Computed values

KIn3Cr2O8(OH)6 (R-3m)
functional: r2SCAN
slope of E$_g$ versus pressure: -34.3 meV/GPa
theoretical volumetric deformation potential of the energy gap: 1.38 eV
theoretical rate of change of the minimum vertical gap with the natural logarithm of volume: 1.38 eV
bulk modulus: 40.1 GPa

RbCoZrSe$_3$ (No. 11)
functional: r2SCAN+rVV10
volume per atom: 25.8 A^3/atom

SrIrSn (No. 12)
functional: r2SCAN
reflectivity at 450 nm: 42 %
reflectivity at 550 nm: 48 %
reflectivity at 633 nm: 51 %
reflectivity at 650 nm: 50 %

RbCr$_5$O$_8$ (No. 12)
functional: r2SCAN+U
electron band mass: 7.60 m_e

FrRb$_4$Au$_5$ (No. 123)
functional: r2SCAN
electron band mass: 0.26 m_e

Fr$_2$Hg$_2$F$_7$ (No. 12)
functional: r2SCAN
imaginary part of the interband dielectric function at 0.5 eV: 0.00
imaginary part of the interband dielectric function at 0.75 eV: 0.16
imaginary part of the interband dielectric function at 1 eV: 1.7
imaginary part of the interband dielectric function at 1.25 eV: 0.08
imaginary part of the interband dielectric function at 1.5 eV: 0.34
imaginary part of the interband dielectric function at 2 eV: 0.16

C13H14N6O6 (P-1)
functional: r2SCAN+rVV10
theoretical E$_g$^dir: 3.26 eV

MgPtCm$_2$O$_6$ (No. 14)
functional: r2SCAN
net magnetic moment: 0.00 μB per formula unit

Rh$_2$AuIn$_2$ (No. 127)
functional: r2SCAN
real part of the dielectric constant at a wavelength of 633 nm: -4.1
ε″(633 nm): 15

Y$_{13}$Co$_2$ (No. 2)
functional: r2SCAN
maximum local spin magnetic moment μ$_{spin}$ within a sphere: 0.22 μB

LaTiF$_7$ (No. 14)
functional: r2SCAN+SOC
r2SCAN+SOC band gap: 5.10 eV

maricite-type AgMgVO$_4$
functional: r2SCAN
elastic shear modulus: 42.5 GPa
elastic modulus (E): 113 GPa
ν: 0.32
crystallographic density D$_x$: 4.90 g/cc
bulk modulus: 106 GPa
Ranganathan–Ostoja-Starzewski anisotropy index: 0.26

Ba$_2$Cu$_6$As$_5$ (No. 139)
functional: r2SCAN
imaginary part of the interband dielectric function at 0.5 eV: 46
imaginary part of the interband dielectric function at 0.75 eV: 28
imaginary part of the interband dielectric function at 1 eV: 16
imaginary part of the interband dielectric function at 1.25 eV: 16
imaginary part of the interband dielectric function at 1.5 eV: 7.8
imaginary part of the interband dielectric function at 2 eV: 5.3

Sc$_2$Ni$_3$In$_5$ (No. 36)
functional: r2SCAN
Sc-3d N(E$_F$) per eV per Sc atom: 0.79
Ni-3d N(E$_F$) per eV per Ni atom: 0.43
In-5s N(E$_F$) per eV per In atom: 0.050
In-5p N(E$_F$) per eV per In atom: 0.32

Ra$_4$Te$_3$Se (No. 65)
functional: r2SCAN+rVV10
hole mass parallel to the c-axis: 0.83 m_e
effective hole mass parallel to a: 0.92 m_e
b-axis hole effective mass: 1.0 m_e

NaNpO$_2$(AsO$_4$) (No. 2)
functional: HSE06
theoretical band gap: 3.72 eV

Ca$_2$HfPt$_7$P$_3$ (No. 119)
functional: r2SCAN
bare plasma frequency ω$_{pl}$: 2.87 eV
Fermi velocity v$_F$ (rms): 3.99 ×10⁵ m/s
ρ$_0$ × λ: 26.4 ×10⁻¹⁶ Ω m²
ω$_p$,min: 2.09 eV
maximum plasma energy ħω_p: 3.19 eV
ρ × λ (best axis): 21.8 ×10⁻¹⁶ Ω m²

C$_4$HF$_3$N$_2$O (No. 14)
functional: r2SCAN+rVV10
absolute value of the nuclear quadrupole coupling constant of oxygen: 7.70 MHz
highest NQR transition frequency for O: 2.10 MHz

Na2PaSnSe4 (P2/m)
functional: r2SCAN+rVV10
formation energy from the elements: -1.26 eV/atom

Sr$_3$UZr$_2$N$_6$ (No. 12)
functional: r2SCAN
formation energy from the elements: -1.54 eV/atom

C$_2$H$_8$AsNO$_6$ (No. 14)
functional: r2SCAN+rVV10 shifted to the HSE06 gap
refractive index in the long-wavelength limit: 1.60
high-frequency dielectric constant: 2.55
refractive index at 589 nm: 1.61
optical anisotropy Δn in the long-wavelength limit: 0.048
589 nm birefringence: 0.051
Abbe number: 64

Ga$_2$TeSe$_2$ (No. 9)
functional: r2SCAN+rVV10
average QTAIM atomic volume of Ga: 15.8 Å^3
average QTAIM atomic volume of Te: 37.0 Å^3
average QTAIM atomic volume of Se: 33.1 Å^3

Li$_3$Al(BO$_3$)$_2$ (No. 2)
functional: r2SCAN
m$_h$ at 3° to the (100) plane normal: 3.9 m_e
m$_h$* (3° from b*): 19 m_e

Ba3Ge2N2 (P21/m)
functional: r2SCAN+rVV10
remark: metallic, and in good metals electrons carry most of the heat
electronic thermal conductivity at room temperature from the Wiedemann–Franz law (r2SCAN): 11 W/m-K
bulk-to-shear modulus ratio: 1.94
speed of sound (longitudinal): 3.81 km s⁻¹
transverse sound velocity: 2.11 km s⁻¹
average acoustic velocity: 2.35 km s⁻¹
Debye temperature (Θ$_D$): 237 K
κ$_{min}$: 0.51 W/m-K